* GeRuO₄ in No. 65: DFT-r2SCAN net spin moment 0.00 μB/atom
* TaNb₅InBi in No. 25: DFT-PBEsol bulk elastic modulus 171 GPa
* MgTiSb₂O₈ in No. 35: DD-r2SCANH with spin-orbit coupling DD-r²SCANH Eg(min. direct) − Eg(fundamental) 0.03 eV
* ScHf3N in Pmn21: DFT-r2SCAN spectral bandwidth of optical hyperbolicity 0.00 eV, CIELAB chroma C*ab 1, color coordinate L* 75, a* (+ red, − green) 0.00, color coordinate b* -1, smallest principal plasma frequency ħω_p 1.49 eV
* Ba₂Sc₂O₅ in No. 55: DFT-HSE06 calculated smallest direct band-gap energy Eg,dir 4.32 eV
* CdZn₃Ni₄Pd₂Pt₂O₁₆ in No. 25: r2SCAN+U G 54 GPa, Young's modulus E 148 GPa
* CaMg₆Zn₃ in No. 186: r2SCAN, for the best-conducting or the mean polarisation lowest plasmon energy (best-conducting or mean polarization) 11.30 eV
* SrWO₂N in No. 51: DFT-r2SCAN cell volume per atom 12.6 A^3/atom